{"formula": "Mn7(PO4)6", "sg": "No. 2", "case": "temperature: 300", "xc": "Boltzmann equation in PET-OMat, on a structure that the potential relaxed and DFT didn't", "MLIP-predicted mean relative line width of the phonon modes at room temperature from the Peierls-Boltzmann equation [%]": 5.70, "wave-like tunneling fraction of κL at room temperature from the Boltzmann transport equation with a machine learning potential [%]": 50.87, "proportion of heat-carrying phonon scattering due to 4-phonon interactions at room temperature (Peierls-Boltzmann equation, machine-learning force field) [%]": 11.6, "cutoff MFP giving half of the total lattice thermal conductivity at room temperature by the BTE with a machine-learned force field [nm]": 1.6}
{"formula": "Bi10Te3", "sg": "No. 166", "case": "temperature: 300", "xc": "Boltzmann equation in PET-OMAD, on a structure that the potential relaxed and DFT didn't", "MLIP-predicted mean relative line width of the phonon modes at room temperature from the Peierls-Boltzmann equation [%]": 2.13, "wave-like tunneling fraction of κL at room temperature from the Boltzmann transport equation with a machine learning potential [%]": 12.57, "proportion of heat-carrying phonon scattering due to 4-phonon interactions at room temperature (Peierls-Boltzmann equation, machine-learning force field) [%]": 19.7, "cutoff MFP giving half of the total lattice thermal conductivity at room temperature by the BTE with a machine-learned force field [nm]": 16.3}
{"formula": "K6SrCl8", "sg": "Fm-3m", "case": "temperature: 300", "xc": "Boltzmann equation in PET-MAD, on a structure that the potential relaxed and DFT didn't", "MLIP-predicted mean relative line width of the phonon modes at room temperature from the Peierls-Boltzmann equation [%]": 4.00}
{"formula": "PbMn2O6", "sg": "No. 162", "case": "temperature: 300", "xc": "Boltzmann equation in PET-OMat, on a structure that the potential relaxed and DFT didn't", "MLIP-predicted mean relative line width of the phonon modes at room temperature from the Peierls-Boltzmann equation [%]": 0.90, "wave-like tunneling fraction of κL at room temperature from the Boltzmann transport equation with a machine learning potential [%]": 2.00, "proportion of heat-carrying phonon scattering due to 4-phonon interactions at room temperature (Peierls-Boltzmann equation, machine-learning force field) [%]": 4.0, "cutoff MFP giving half of the total lattice thermal conductivity at room temperature by the BTE with a machine-learned force field [nm]": 62.8}
{"formula": "Li5Mn6O12", "sg": "P1", "case": "temperature: 300", "xc": "Boltzmann equation in PET-OMat, on a structure that the potential relaxed and DFT didn't", "MLIP-predicted mean relative line width of the phonon modes at room temperature from the Peierls-Boltzmann equation [%]": 6.97, "wave-like tunneling fraction of κL at room temperature from the Boltzmann transport equation with a machine learning potential [%]": 29.25, "proportion of heat-carrying phonon scattering due to 4-phonon interactions at room temperature (Peierls-Boltzmann equation, machine-learning force field) [%]": 21.9, "cutoff MFP giving half of the total lattice thermal conductivity at room temperature by the BTE with a machine-learned force field [nm]": 12.7}
{"formula": "Mn3TeO6", "sg": "No. 148", "case": "temperature: 300, grain: 20", "xc": "Boltzmann equation in PET-OMat, on a structure that the potential relaxed and DFT didn't", "MLIP-predicted mean relative line width of the phonon modes at room temperature from the Peierls-Boltzmann equation [%]": 3.03, "wave-like tunneling fraction of κL at room temperature from the Boltzmann transport equation with a machine learning potential [%]": 12.40, "proportion of heat-carrying phonon scattering due to 4-phonon interactions at room temperature (Peierls-Boltzmann equation, machine-learning force field) [%]": 9.6, "cutoff MFP giving half of the total lattice thermal conductivity at room temperature by the BTE with a machine-learned force field [nm]": 27.8}
{"formula": "MgAlCrO4", "sg": "Imma", "case": "temperature: 300", "xc": "Boltzmann equation in PET-OMat, on a structure that the potential relaxed and DFT didn't", "MLIP-predicted mean relative line width of the phonon modes at room temperature from the Peierls-Boltzmann equation [%]": 0.65, "wave-like tunneling fraction of κL at room temperature from the Boltzmann transport equation with a machine learning potential [%]": 1.55, "proportion of heat-carrying phonon scattering due to 4-phonon interactions at room temperature (Peierls-Boltzmann equation, machine-learning force field) [%]": 2.6, "cutoff MFP giving half of the total lattice thermal conductivity at room temperature by the BTE with a machine-learned force field [nm]": 113.8}
{"formula": "La5B2N6", "sg": "No. 12", "case": "temperature: 300", "xc": "Boltzmann equation in PET-MAD, on a structure that the potential relaxed and DFT didn't", "MLIP-predicted mean relative line width of the phonon modes at room temperature from the Peierls-Boltzmann equation [%]": 2.22, "wave-like tunneling fraction of κL at room temperature from the Boltzmann transport equation with a machine learning potential [%]": 5.45, "proportion of heat-carrying phonon scattering due to 4-phonon interactions at room temperature (Peierls-Boltzmann equation, machine-learning force field) [%]": 7.5, "cutoff MFP giving half of the total lattice thermal conductivity at room temperature by the BTE with a machine-learned force field [nm]": 44.0}
{"formula": "Sc3AsTe3", "sg": "No. 214", "case": "temperature: 300, grain: 20", "xc": "Boltzmann equation in PET-MAD, on a structure that the potential relaxed and DFT didn't", "MLIP-predicted mean relative line width of the phonon modes at room temperature from the Peierls-Boltzmann equation [%]": 1.24, "wave-like tunneling fraction of κL at room temperature from the Boltzmann transport equation with a machine learning potential [%]": 7.50, "proportion of heat-carrying phonon scattering due to 4-phonon interactions at room temperature (Peierls-Boltzmann equation, machine-learning force field) [%]": 4.1, "cutoff MFP giving half of the total lattice thermal conductivity at room temperature by the BTE with a machine-learned force field [nm]": 85.4}
{"formula": "LiGe2Te3", "sg": "No. 12", "case": "temperature: 300", "xc": "Boltzmann equation in PET-MAD, on a structure that the potential relaxed and DFT didn't", "MLIP-predicted mean relative line width of the phonon modes at room temperature from the Peierls-Boltzmann equation [%]": 23.91}
{"formula": "LiFeMoO4Cl", "sg": "P21/m", "case": "temperature: 300", "xc": "Boltzmann equation in PET-OMat, on a structure that the potential relaxed and DFT didn't", "MLIP-predicted mean relative line width of the phonon modes at room temperature from the Peierls-Boltzmann equation [%]": 31.29}
{"formula": "Dy2MnPdO6", "sg": "P21/c", "case": "temperature: 300", "xc": "Boltzmann equation in PET-OMat, on a structure that the potential relaxed and DFT didn't", "MLIP-predicted mean relative line width of the phonon modes at room temperature from the Peierls-Boltzmann equation [%]": 3.90, "wave-like tunneling fraction of κL at room temperature from the Boltzmann transport equation with a machine learning potential [%]": 20.00, "proportion of heat-carrying phonon scattering due to 4-phonon interactions at room temperature (Peierls-Boltzmann equation, machine-learning force field) [%]": 15.0, "cutoff MFP giving half of the total lattice thermal conductivity at room temperature by the BTE with a machine-learned force field [nm]": 21.6}